First-principles data

rev-vdW-DF2 run on SnO (tin(II) oxide) (space group #36), at 6 GPa finished: computed Eg^dir = 1.316 eV [lab value: SnO (P4/nmm) at ambient pressure: smallest direct gap = 2.27 eV]
GGA-PBEsol run on TiS3 (titanium trisulphide), freestanding sheet finished: computed Eg^dir = 0.215 eV
GGA-PBEsol run on AuCa2N (space group #225), at 7.5 GPa finished: computed Eg^dir = 0.678 eV
HSE run on Y4Sc3InN8 (space group P2/m), +2% uniaxial strain along [001] finished: computed Eg^dir = 1.369 eV
DFT-LDA run on Ga7P6As (space group #160) finished: computed Eg^dir = 1.295 eV
GW (G0W0 from PBE) run on ordered InP0.5As0.5 (space group #115) finished: computed Eg^dir = 0.601 eV
HSE06@PBE run on TaLaBa2O6 (space group #148), (0001)-plane biaxial strain: +1.5% finished: computed Eg^dir = 5.386 eV
GGA-PBE run on AlYSc2O6 (space group #146), fixed Sc2InAlO6 cell finished: computed Eg^dir = 4.503 eV